ordered In0.5Al0.5Se (1 0 0) surface in P-1, #2, slab thickness = 14.8 Å; LDA; valence band maximum below the vacuum level: 5.02 eV